Relaxed structures from a DFT study of Mg on Zn's site at the S core of the 30° Shockley partial in ZnS (F-43m)

They can include metastable forms and reference structures, such as a clean host or a free molecule. Learned potentials proposed many of the starting structures, and made any amorphous part.

The defect in the dipole's cell (MgS288Zn287, charge +3, net moment 1 μB), relaxed in r2SCAN:
576
Lattice="20.4859 -18.6917 0.9476 19.2474 18.6917 -1.1336 0 0 15.2456" pbc="T T T"
Zn 12.67 9.692 -0.464
Zn 25.889 9.742 -0.526
S 12.693 12.041 -0.461
S 25.881 12.063 -0.483
S 21.544 5.828 -0.363
Zn 17.105 6.579 -0.366
Zn 23.725 6.628 -0.423
S 17.092 8.915 -0.399
S 23.703 8.951 -0.441
Zn 19.294 9.703 -0.394
S 19.31 12.039 -0.376
Zn 14.912 12.802 -0.389
Zn 21.507 12.834 -0.405
Zn 21.612 3.504 -0.278
S 21.552 15.169 -0.341
Zn 17.181 15.935 -0.301
S 24.025 -0.401 -0.07
Zn 19.634 0.384 -0.089
Zn 26.156 0.442 -0.103
S 22.012 -3.504 0.102
Zn 17.596 -2.745 0.109
Zn 24.207 -2.738 0.118
Mg 13.04 0.377 0.136
S 15.414 -3.547 0.191
S 28.754 -3.438 0.219
Zn 15.468 -5.878 0.267
Zn 28.74 -5.82 0.305
S 13.273 -6.663 0.374
Zn 30.995 -2.773 0.54
Zn 8.832 -5.898 0.559
S 8.813 -3.565 0.647
S 35.447 -3.545 0.628
Zn 11.015 -2.948 0.558
Zn 4.494 -2.716 0.736
S 4.616 -0.378 0.826
S 31.185 -0.397 0.811
S 37.787 -0.416 0.759
Zn 35.614 0.38 0.805
Zn 2.427 0.41 0.896
Zn 8.829 0.45 0.874
S 35.753 2.709 0.987
S 9.276 2.717 1.146
Zn 4.817 3.532 1.065
Zn 31.471 3.601 1.116
S 31.445 5.899 1.187
Zn 7.103 6.627 1.218
S 10.924 -0.598 1.32
Zn 29.259 0.63 1.318
S 29.255 2.875 1.35
Zn 11.54 3.44 1.424
S 11.545 5.781 1.403
Zn 27.013 6.675 1.358
S 13.772 8.905 1.449
S 27.001 8.984 1.371
Zn 24.784 12.836 1.433
S 18.229 5.814 1.547
S 24.843 5.854 1.481
Zn 13.766 6.561 1.488
Zn 20.425 6.601 1.54
S 20.402 8.93 1.511
Zn 15.983 9.684 1.503
Zn 22.594 9.722 1.47
S 16.007 12.026 1.517
S 22.596 12.051 1.496
Zn 18.214 12.813 1.534
S 16.104 2.687 1.59
S 22.727 2.715 1.637
Zn 18.305 3.487 1.626
Zn 24.881 3.538 1.558
S 18.267 15.153 1.598
Zn 20.47 15.958 1.577
S 20.727 -0.402 1.842
S 27.327 -0.381 1.83
Zn 16.439 0.38 1.849
Zn 22.897 0.393 1.819
S 23.091 -15.95 2.015
S 18.693 -3.513 2.029
S 25.361 -3.484 2.041
Zn 20.885 -2.734 1.997
S 14.316 -0.512 1.981
Zn 18.711 -15.18 2.06
S 18.767 -12.849 2.134
S 25.374 -12.827 2.099
Zn 20.97 -12.057 2.099
S 20.992 -9.722 2.126
Zn 23.194 -8.942 2.123
S 23.191 -6.601 2.095
Zn 18.759 -5.847 2.108
Zn 25.394 -5.836 2.126
Zn 14.376 -2.831 2.137
Zn 27.571 -2.747 2.088
Zn 14.41 -12.044 2.222
S 27.62 -9.72 2.178
Zn 16.592 -8.957 2.183
S 16.562 -6.628 2.179
S 29.851 -6.603 2.228
S 14.387 -9.727 2.271
Zn 29.835 -8.965 2.274
Zn 12.18 -6.022 2.318
S 12.224 -3.711 2.333
Zn 9.959 -8.971 2.399
S 9.948 -6.652 2.448
Zn 32.077 -5.877 2.387
S 32.116 -3.518 2.449
Zn 34.356 -2.771 2.536
S 5.548 -3.525 2.637
Zn 7.725 -2.757 2.561
S 7.724 -0.411 2.7
S 34.492 -0.424 2.7
Zn 32.36 0.427 2.739
Zn 38.894 0.387 2.671
S 1.349 -0.394 2.808
Zn 5.583 0.448 2.78
Zn 34.7 3.519 2.902
S 32.485 2.737 3.005
S 5.913 2.756 2.983
Zn 8.149 3.513 3.045
S 8.209 5.84 3.135
Zn 30.346 6.668 3.11
S 10.453 8.928 3.247
Zn 28.117 3.636 3.268
S 28.138 5.926 3.253
Zn 10.435 6.577 3.294
Zn 12.669 9.688 3.349
Zn 25.892 9.748 3.288
S 12.693 12.038 3.35
S 25.89 12.071 3.325
S 11.043 -0.59 3.433
S 12.762 2.649 3.366
S 14.9 5.798 3.404
S 21.544 5.829 3.449
Zn 17.109 6.581 3.447
Zn 23.725 6.63 3.39
S 17.093 8.915 3.412
S 23.706 8.953 3.371
Zn 19.294 9.703 3.418
S 19.309 12.038 3.437
Zn 14.911 12.8 3.423
Zn 21.505 12.832 3.411
S 26.004 2.747 3.468
Zn 14.976 3.47 3.475
Zn 21.609 3.504 3.534
S 21.547 15.167 3.476
Zn 17.18 15.935 3.51
S 19.428 2.708 3.55
S 24.025 -0.401 3.739
Zn 19.635 0.387 3.748
Zn 26.156 0.442 3.707
S 17.459 -0.41 3.797
Zn 13.192 0.386 3.775
Zn 21.995 -15.168 3.927
S 22.012 -3.504 3.912
Zn 17.606 -2.739 3.941
Zn 24.207 -2.738 3.929
S 19.79 -15.97 3.958
S 22.065 -12.834 4
Zn 17.685 -12.064 4.047
Zn 24.272 -12.05 4.008
S 24.305 -9.71 4.031
Zn 19.888 -8.951 4.034
S 19.869 -6.616 4.013
S 26.527 -6.584 4.042
Zn 22.068 -5.842 3.995
S 28.754 -3.439 4.031
S 15.48 -12.851 4.115
S 17.687 -9.735 4.082
Zn 26.513 -8.937 4.076
Zn 15.468 -5.882 4.102
Zn 28.739 -5.82 4.117
S 15.427 -3.551 4.064
Zn 13.292 -8.984 4.201
S 13.274 -6.663 4.244
Zn 11.05 -2.926 4.152
S 11.077 -9.713 4.294
Zn 8.841 -5.879 4.365
S 8.845 -3.541 4.422
S 35.446 -3.547 4.439
Zn 30.995 -2.773 4.353
Zn 8.898 0.438 4.497
Zn 4.489 -2.723 4.564
S 31.186 -0.398 4.623
S 37.786 -0.416 4.568
Zn 35.614 0.381 4.615
S 4.593 -0.386 4.695
Zn 2.413 0.411 4.74
S 35.752 2.711 4.799
S 9.328 2.678 4.933
Zn 4.81 3.534 4.896
Zn 31.47 3.598 4.929
S 31.445 5.896 5
Zn 7.098 6.63 5.035
Zn 29.258 0.628 5.13
S 29.254 2.874 5.162
Zn 11.592 3.401 5.236
S 11.556 5.753 5.206
Zn 27.017 6.684 5.169
S 27.01 8.995 5.182
Zn 24.8 12.854 5.245
S 24.848 5.859 5.292
Zn 13.769 6.554 5.301
S 13.772 8.9 5.261
S 20.405 8.933 5.322
Zn 15.982 9.682 5.315
Zn 22.597 9.728 5.282
S 16.005 12.024 5.329
S 22.609 12.06 5.306
Zn 18.212 12.811 5.346
S 16.097 2.693 5.412
S 22.73 2.718 5.447
Zn 18.301 3.48 5.444
Zn 24.884 3.542 5.369
S 18.229 5.811 5.36
Zn 20.425 6.602 5.352
S 18.262 15.15 5.411
Zn 20.464 15.953 5.392
S 27.325 -0.381 5.641
Zn 22.91 0.397 5.632
S 20.745 -0.406 5.656
Zn 16.295 0.375 5.663
S 23.085 -15.949 5.832
S 18.707 -3.518 5.848
Zn 20.894 -2.737 5.812
S 14.08 -0.42 5.757
Zn 18.71 -15.179 5.871
S 18.766 -12.849 5.946
S 25.371 -12.825 5.917
Zn 20.97 -12.057 5.911
S 20.99 -9.721 5.938
Zn 23.193 -8.942 5.934
S 23.189 -6.6 5.906
Zn 18.766 -5.851 5.922
Zn 25.393 -5.836 5.937
S 25.36 -3.484 5.853
Zn 14.286 -2.754 5.932
Zn 27.569 -2.747 5.899
Zn 14.413 -12.057 6.036
S 27.619 -9.718 5.99
Zn 16.598 -8.963 5.999
S 16.574 -6.637 6
S 29.852 -6.603 6.039
S 14.399 -9.743 6.089
Zn 29.834 -8.964 6.087
Zn 12.143 -5.852 6.131
S 12.087 -3.499 6.128
Zn 9.968 -8.944 6.21
Zn 32.078 -5.878 6.199
S 9.95 -6.621 6.259
S 32.117 -3.519 6.261
Zn 34.358 -2.771 6.348
S 5.597 -3.505 6.443
Zn 7.796 -2.736 6.371
S 7.971 -0.395 6.459
S 34.494 -0.424 6.511
Zn 38.88 0.389 6.487
S 1.326 -0.4 6.63
Zn 5.756 0.409 6.57
Zn 32.362 0.428 6.551
Zn 34.701 3.52 6.717
S 5.947 2.737 6.782
S 32.486 2.738 6.818
Zn 8.177 3.492 6.842
S 8.219 5.83 6.932
Zn 30.346 6.673 6.919
Zn 28.117 3.639 7.079
S 28.138 5.928 7.063
Zn 10.444 6.568 7.095
S 10.455 8.923 7.054
Zn 25.891 9.748 7.098
S 25.888 12.068 7.139
S 12.739 2.653 7.201
S 14.899 5.793 7.219
Zn 23.726 6.63 7.2
S 17.094 8.915 7.223
S 23.706 8.953 7.181
Zn 12.669 9.688 7.158
Zn 19.296 9.705 7.229
S 12.693 12.038 7.161
S 19.313 12.04 7.247
Zn 14.911 12.8 7.235
Zn 21.51 12.835 7.219
S 26.004 2.748 7.28
Zn 14.956 3.459 7.3
Zn 21.612 3.504 7.344
S 21.545 5.829 7.259
Zn 17.107 6.579 7.259
S 21.56 15.17 7.282
Zn 17.181 15.934 7.324
S 19.431 2.708 7.362
Zn 19.618 0.384 7.534
Zn 26.157 0.443 7.521
S 17.44 -0.411 7.556
S 24.027 -0.4 7.555
Zn 21.991 -15.166 7.742
S 22.015 -3.504 7.729
Zn 17.58 -2.739 7.737
Zn 24.209 -2.738 7.743
Zn 13.011 0.374 7.689
S 19.786 -15.969 7.77
S 22.064 -12.833 7.812
Zn 24.269 -12.045 7.822
S 24.305 -9.706 7.842
Zn 19.89 -8.952 7.848
S 19.871 -6.617 7.83
Zn 22.069 -5.843 7.809
S 15.394 -3.527 7.828
S 28.754 -3.438 7.842
S 15.48 -12.849 7.934
Zn 17.686 -12.064 7.862
S 17.69 -9.735 7.9
Zn 26.513 -8.936 7.888
S 26.527 -6.583 7.853
Zn 15.456 -5.858 7.897
Zn 28.739 -5.819 7.927
Zn 13.287 -8.964 7.99
S 13.263 -6.642 8.006
S 11.077 -9.707 8.101
Zn 11.022 -2.825 8.121
Zn 8.838 -5.877 8.185
Zn 30.995 -2.773 8.163
S 8.832 -3.555 8.261
S 35.447 -3.546 8.251
Zn 4.507 -2.717 8.364
S 11.022 -0.549 8.424
S 31.185 -0.397 8.434
S 37.787 -0.417 8.387
Zn 35.614 0.379 8.43
S 4.63 -0.379 8.457
Zn 2.441 0.409 8.525
Zn 8.95 0.427 8.453
S 35.754 2.708 8.611
Zn 4.824 3.528 8.689
Zn 31.471 3.605 8.739
S 9.293 2.721 8.766
S 31.445 5.903 8.811
Zn 7.107 6.622 8.835
Zn 29.26 0.632 8.942
S 29.255 2.878 8.972
S 11.554 5.77 9.019
Zn 27.014 6.679 8.981
S 27.005 8.988 8.994
Zn 11.557 3.414 9.051
S 24.845 5.856 9.103
Zn 13.767 6.56 9.111
S 13.775 8.906 9.071
S 20.407 8.936 9.133
Zn 15.985 9.686 9.126
Zn 22.599 9.728 9.093
S 16.01 12.028 9.14
S 22.605 12.058 9.118
Zn 24.795 12.85 9.054
S 16.117 2.704 9.223
Zn 24.881 3.54 9.181
S 18.235 5.821 9.171
Zn 20.43 6.607 9.163
Zn 18.217 12.815 9.156
S 18.273 15.154 9.221
Zn 20.479 15.958 9.2
S 22.727 2.716 9.26
Zn 18.312 3.494 9.254
Zn 22.894 0.394 9.44
S 14.24 -0.429 9.538
S 20.723 -0.402 9.46
S 27.329 -0.38 9.453
Zn 16.386 0.388 9.465
S 23.096 -15.951 9.636
Zn 20.879 -2.733 9.619
Zn 18.712 -15.181 9.685
S 25.377 -12.829 9.72
Zn 20.972 -12.058 9.724
Zn 23.196 -8.943 9.747
S 23.193 -6.602 9.719
Zn 18.755 -5.844 9.73
Zn 25.395 -5.836 9.749
S 18.687 -3.51 9.651
S 25.363 -3.484 9.665
Zn 14.305 -2.754 9.744
Zn 27.572 -2.746 9.711
S 18.769 -12.851 9.758
Zn 14.409 -12.034 9.846
S 20.994 -9.723 9.75
S 27.622 -9.722 9.797
Zn 16.589 -8.949 9.806
S 16.557 -6.62 9.802
S 29.851 -6.603 9.849
S 14.384 -9.715 9.897
Zn 29.835 -8.965 9.892
Zn 12.169 -5.942 9.942
Zn 9.961 -8.957 10.021
Zn 32.077 -5.878 10.009
S 12.166 -3.64 9.955
S 9.951 -6.641 10.071
S 32.116 -3.518 10.071
Zn 34.356 -2.771 10.159
Zn 7.764 -2.719 10.178
S 5.577 -3.513 10.258
S 7.815 -0.384 10.309
S 34.49 -0.424 10.323
Zn 38.904 0.386 10.295
S 1.359 -0.394 10.434
Zn 5.665 0.432 10.392
Zn 32.359 0.428 10.362
Zn 34.7 3.52 10.524
S 32.485 2.739 10.627
S 5.922 2.754 10.601
Zn 8.155 3.509 10.658
Zn 30.347 6.674 10.732
S 8.211 5.844 10.752
Zn 28.117 3.639 10.891
S 28.139 5.929 10.875
Zn 10.436 6.585 10.899
S 10.454 8.936 10.864
Zn 25.893 9.75 10.91
S 25.891 12.071 10.949
S 12.76 2.678 10.997
S 14.905 5.808 11.028
Zn 23.727 6.632 11.012
S 17.097 8.922 11.035
S 23.707 8.955 10.994
Zn 12.671 9.692 10.969
Zn 19.298 9.708 11.04
S 12.694 12.042 10.972
Zn 14.913 12.802 11.045
Zn 21.511 12.837 11.031
S 26.004 2.748 11.091
Zn 14.967 3.477 11.099
S 21.546 5.831 11.072
Zn 17.112 6.587 11.069
S 19.314 12.043 11.059
S 21.561 15.172 11.098
Zn 17.182 15.935 11.131
S 19.431 2.71 11.177
Zn 21.611 3.505 11.158
Zn 26.155 0.443 11.329
S 11.021 -0.553 11.447
S 17.449 -0.406 11.398
S 24.024 -0.401 11.359
Zn 13.107 0.388 11.386
Zn 19.625 0.387 11.36
Zn 22.001 -15.171 11.55
S 22.012 -3.504 11.532
S 19.795 -15.971 11.581
S 22.069 -12.836 11.623
Zn 24.277 -12.053 11.63
S 19.87 -6.617 11.633
Zn 22.068 -5.842 11.617
Zn 17.584 -2.735 11.555
Zn 24.207 -2.738 11.551
S 15.48 -12.849 11.735
Zn 17.685 -12.063 11.669
S 17.689 -9.734 11.701
S 24.308 -9.712 11.653
Zn 19.889 -8.951 11.655
Zn 26.516 -8.939 11.696
S 26.528 -6.585 11.665
Zn 15.455 -5.855 11.714
Zn 28.74 -5.821 11.738
S 15.398 -3.526 11.656
S 28.755 -3.439 11.654
Zn 13.286 -8.956 11.822
Zn 11.034 -2.817 11.823
S 11.078 -9.706 11.916
S 13.26 -6.632 11.865
Zn 8.84 -5.871 11.984
Zn 30.995 -2.773 11.975
S 8.843 -3.547 12.053
S 35.448 -3.545 12.061
Zn 4.508 -2.719 12.179
S 31.185 -0.397 12.246
S 37.787 -0.415 12.189
Zn 9.042 0.418 12.163
Zn 35.615 0.382 12.236
S 4.632 -0.382 12.309
Zn 2.444 0.408 12.357
S 35.753 2.711 12.42
Zn 4.819 3.529 12.51
S 9.304 2.711 12.567
Zn 31.47 3.599 12.55
S 31.445 5.897 12.621
Zn 7.103 6.631 12.651
Zn 29.257 0.628 12.752
S 29.254 2.874 12.784
Zn 11.549 3.443 12.819
S 11.551 5.79 12.823
Zn 27.018 6.685 12.791
S 27.012 8.996 12.805
S 24.849 5.859 12.915
Zn 13.768 6.565 12.918
S 13.774 8.91 12.883
S 20.406 8.935 12.945
Zn 15.985 9.687 12.937
Zn 22.598 9.73 12.904
S 22.609 12.062 12.93
Zn 24.8 12.857 12.864
S 16.098 2.697 13.036
Zn 24.885 3.543 12.992
S 18.23 5.814 12.983
Zn 20.426 6.604 12.975
S 16.008 12.029 12.951
Zn 18.214 12.814 12.967
S 18.265 15.152 13.032
Zn 20.467 15.954 13.009
S 22.732 2.718 13.071
Zn 18.3 3.485 13.067
S 20.744 -0.405 13.27
S 27.324 -0.381 13.263
Zn 16.317 0.377 13.276
Zn 22.909 0.396 13.251
Zn 20.891 -2.736 13.429
S 14.126 -0.419 13.355
S 23.093 -15.951 13.454
Zn 18.713 -15.18 13.492
S 25.376 -12.828 13.539
Zn 20.972 -12.057 13.532
S 23.19 -6.601 13.528
Zn 18.765 -5.85 13.539
S 18.703 -3.518 13.457
S 25.36 -3.485 13.475
Zn 14.297 -2.741 13.55
Zn 27.569 -2.748 13.522
S 18.768 -12.849 13.567
S 20.991 -9.721 13.56
S 27.621 -9.716 13.612
Zn 16.598 -8.961 13.614
Zn 23.195 -8.943 13.555
S 16.571 -6.634 13.604
Zn 25.394 -5.837 13.559
Zn 14.413 -12.055 13.654
S 14.399 -9.741 13.7
Zn 29.836 -8.962 13.706
S 29.852 -6.601 13.662
Zn 9.969 -8.943 13.832
Zn 32.078 -5.876 13.821
Zn 12.141 -5.837 13.764
S 12.084 -3.476 13.803
S 9.951 -6.619 13.883
S 32.117 -3.517 13.883
Zn 34.358 -2.77 13.969
Zn 7.799 -2.736 13.979
S 5.599 -3.501 14.072
S 8.003 -0.391 14.117
S 34.494 -0.423 14.132
Zn 38.884 0.39 14.104
S 1.331 -0.399 14.24
Zn 5.773 0.409 14.196
Zn 32.362 0.427 14.173
Zn 34.701 3.519 14.337
S 5.943 2.738 14.411
S 32.486 2.738 14.439
Zn 8.164 3.511 14.457
Zn 30.346 6.668 14.541
S 8.215 5.843 14.562
Zn 28.117 3.637 14.702
S 28.137 5.926 14.686
Zn 10.439 6.582 14.714
S 10.454 8.933 14.679
S 12.69 2.702 14.799
S 14.893 5.797 14.84
S 26.004 2.747 14.903
Zn 14.94 3.467 14.905
S 19.432 2.707 14.983
S 17.46 -0.416 15.175
S 19.788 -15.969 15.392
Zn 21.993 -15.167 15.361
S 22.065 -12.833 15.434
Zn 24.271 -12.046 15.441
S 19.869 -6.616 15.449
Zn 22.068 -5.842 15.43
Zn 17.685 -12.064 15.481
S 17.688 -9.734 15.517
S 24.305 -9.707 15.465
Zn 19.889 -8.951 15.468
Zn 26.514 -8.937 15.51
S 26.527 -6.584 15.476
S 15.48 -12.85 15.552
Zn 13.291 -8.983 15.606
S 11.077 -9.712 15.723
